First-principles data

## bare monoclinic HfO2(001), surface Hf atom (bonded to 5 O and H, and to C of the adsorbate; 0.8 Å below the adsorbate-free surface's top heavy atom) beside intact adsorbed ZnEt2, coverage 0.95 per nm²
r2SCAN on r2SCAN+rVV10 geometries results
remark: the surface is metastable, as it has a lower form
ground-state QTAIM charge of Hf: 2.58 e
final-state Bader charge of Hf, including the core-hole charge: 2.69 e

## bare θ-TaN(0001), ending in Ta, Hf atom (in Cl2Hf; bonded to 2 Cl, and to 3 Ta of the surface) of reacted HfCl4 (split into Cl2Hf (on Ta) and 2 × Cl (on Ta)), coverage 1.12 per nm²
r2SCAN on r2SCAN+rVV10 geometries results
remark: the surface is metastable, as it has a lower form; other products may be lower
ground-state QTAIM charge of Hf: 1.20 e
final-state Bader charge of Hf, including the core-hole charge: 0.72 e
adsorbate's uptake of Bader electrons in response to core ionisation (overstates the charge transfer): 1.36

## hafnium in place of an tantalum atom in amorphous Ta4N, mean across local environments, one per site
r2SCAN meta-GGA results
remark: a learned potential made the glass
QTAIM charge of Hf: 1.11 e
Bader region volume of the Hf atom: 14.6 Å³
magnetic moment per Hf atom: 0 μB
distance from Hf to its nearest neighbor: 2.15 angstrom

## ScAl intermetallic (space group Pm-3m), Hf incorporated on the Sc sublattice (HfSc)
r2SCAN meta-GGA results
q_Bader(Hf): 0.58 e
μ(Hf): 0 μB
Ω_rel: -1.9 Å³
minimum Hf-Al distance: 2.91 angstrom
minimum Hf-Sc distance: 3.35 angstrom

## hexagonal La2O3 (space group P-3m1), pair made of F incorporated on the O sublattice and Hf incorporated on the La sublattice (FO–HfLa), charge +2, on the O site with 6 La at 2.73 Å, atom: Hf with 6 O at 2.04 to 2.20 Å, part of the defect
r2SCAN meta-GGA results
Hf Bader charge q (ground state): 2.58 e

## additional hafnium atom in the amorphous Ru70Ta30 matrix, geometry-optimized from the largest cavities, site average
r2SCAN meta-GGA results
remark: a learned potential made the glass
Bader charge of Hf at its equilibrium site: 1.50 e
Bader volume of Hf at rest: 12.7 Å³
local magnetic moment of Hf in the relaxed position: 0 μB
nearest-neighbour distance from Hf at its equilibrium position: 2.57 angstrom

## iridium oxide (IrO2) (space group P42/mnm), vacancy-mediated migration of Hf, occupying the Ir lattice site, associated with a missing Ir atom
r2SCAN meta-GGA results
remark: a structure wasn't relaxed in its final electronic state
QTAIM charge of Hf in the ground-state configuration: 2.70 e
magnetic moment of the hafnium atom in the minimum-energy configuration: 0 μB
relaxation volume Ω_rel of the lowest-energy state: 0.1 Å³
shortest Hf-O distance in the lowest-energy state: 1.94 angstrom

## (001)-oriented monoclinic ZrO2 after surface hydroxylation (7.5 × 10¹⁴ OH/cm² in bridging sites), Hf atom (in C6H18HfN3; bonded to 3 N, and to 3 O of the surface) of the adsorbed product of the step O-H* + Hf(NMe2)4 → O-Hf(NMe2)3* + HNMe2, surface coverage 0.93 nm⁻²
r2SCAN on r2SCAN+rVV10 geometries results
remark: the product may have lower forms
ground-state QTAIM charge of Hf: 2.50 e
final-state Bader charge of Hf, including the core-hole charge: 2.56 e
adsorbate's uptake of Bader electrons in response to core ionisation (overstates the charge transfer): 0.31

## additional hafnium atom in the amorphous Ta50C25N25 matrix, geometry-optimized from the largest cavities, site average
r2SCAN meta-GGA results
remark: a learned potential made the glass
Bader effective charge of Hf at the easiest hop's saddle, positive for electron loss: 1.67 e
Bader atomic volume of Hf at the saddle point of the lowest-barrier jump: 13.1 Å³
Hf magmom at the transition state of the easiest hop: 0 μB
dNN(Hf) at the saddle point of the lowest-barrier hop: 2.11 angstrom

## 4H-SiC slab with a bare (11-20) face, Hf atom (bonded to 4 Cl, and to C of the surface) of intact adsorbed HfCl4, surface coverage 0.93 nm⁻²
r2SCAN on r2SCAN+rVV10 geometries results
ground-state QTAIM charge of Hf: 2.30 e

## β-Si3N4 (0001) surface holding 6.0 F atoms and 6.0 NH species per nm², Hf atom (bonded to 4 Br, and to F of the surface) of intact adsorbed HfBr4, surface coverage 0.67 nm⁻²
r2SCAN on r2SCAN+rVV10 geometries results
ground-state QTAIM charge of Hf: 2.21 e
final-state Bader charge of Hf, including the core-hole charge: 2.10 e
adsorbate's uptake of Bader electrons in response to core ionisation (overstates the charge transfer): 0.08